{"compound": "GeSi₃C₃Sn", "space_group": "P3m1, no. 156", "system": "-2% [0001] uniaxial strain", "method": "rMS-RPBEl", "average DOS within approximately ±0.4 eV of the Fermi level [states/eV per atom]": 0.112, "uniaxial tensile stress (negative in compression) [GPa]": -6.340}
{"compound": "HP1-silicon disulfide", "method": "vdW-DF-C09", "effective mass of electrons [m_0]": 0.51}